1. ordered Ta0.5Nb0.5C (P-6, #174), biaxial ε∥ = -2%, (10-10) plane: PBEsol volume per atom 11.8 Å^3/atom
2. Sb4GaVSe10 (Cm, #8): PET-MAD-S 1.6 (machine-learned potential) Voigt–Reuss–Hill shear modulus 11.29 GPa, E_VRH 27.46 GPa, polycrystalline Poisson's ratio ν (Hill average) 0.217, polycrystalline P-wave velocity 2.493 km s⁻¹, polycrystalline shear wave velocity 1.499 km s⁻¹, Debye characteristic temperature from elastic data 160.9 K
3. TiTa intermetallic (Cmmm, #65), biaxial ε∥ = +3%, (001) plane: PBEsol volume per atom 17.4 Å^3/atom
4. BaPbH6 (R-3m): rSCAN computed minimum direct band gap 1.704 eV
5. SrSbSe2F (P4/nmm, #129), (001)-plane biaxial strain: +2.4%, cell clamped out of plane: r²SCAN+D3(BJ) strain energy per atom 11.12 meV per atom, avg. in-plane stress (+ = tension) 3.097 GPa
6. boron monophosphide (P-6m2, #187): PBEsol density of states N(E) averaged over approximately EF ± 0.2 eV 0.314 states/eV per atom, avg. Fermi velocity vF 14.24 10⁵ m/s, total energy per atom referenced to the zinc-blende (B3) structure 1222 meV per atom
7. V3Te4 (vanadium telluride) (P63/m, #176): r2SCAN ρ_calc 6.697 g/cc, average nearest-neighbor distance 2.663 Å, unit-cell edge length a 10.33 Å, unit-cell parameter c 3.562 Å, avg. NN distance at the V site (8 neighbors) 2.772 Å
8. InGaAlN3 (P3m1): PBEsol volume per atom 12.4 Å^3/atom
9. aluminum orthophosphate (I-4, #82), -1.2% uniaxial strain parallel to [110]: PBEsol lowest q = 0 optical phonon frequency ν_opt (minus sign if imaginary) 118.4 cm^-1
10. Sn2CdS3 (P-3m1): PBE bulk modulus 60 GPa
11. Cu2InAlO4 (C2/m), -0.5% uniaxial strain along [100]: PBE strain energy per atom 0.260 meV per atom, uniaxial stress (+ tensile, − compressive) -1.340 GPa
12. Sn3CO8 (P3m1, #156): MACE-MPA-0 (machine-learned potential) lowest q = 0 optical phonon frequency ν_opt (minus sign if imaginary) -184.8 cm^-1
13. KVAl10O17 (potassium vanadium aluminum oxide) (Cm, #8): r2SCAN magnetization M 0.07 μB/atom
14. barium aluminum tantalate (P4/mmm, #123): LDA (remark: doubtful) one-third of the trace of the high-frequency dielectric tensor 4.989
15. HfNbN2 (hafnium niobium nitride) (P-6m2, #187), ε = +2% along [11-20], all other strain components zero: SevenNet-0 (machine-learned potential) (remark: without LO-TO splitting) highest phonon wavenumber at q = 0 (without LO–TO splitting) 572 cm^-1
16. tin ditelluride, 2D form: PBEsol lowest q = 0 optical phonon frequency ν_opt (minus sign if imaginary) 73.44 cm^-1